| crystal | symmetry | system | functional | cell volume per atom [Å^3/atom] |
|---|---|---|---|---|
| orthorhombic W3MoO12 | Pmm2 | +1.6% (001) biaxial strain | PET-MAD-S 1.6 (machine-learned potential) | 14.2 |
| trigonal Ge5Si | P3m1 | -2% (0001) biaxial strain | GFN1-xTB (tight binding) | 23.3 |